r2SCAN meta-GGA gives Sr3Pt4As4 [Immm] a resistivity times mean free path along worst axis of 52.3 ×10⁻¹⁶ Ω m².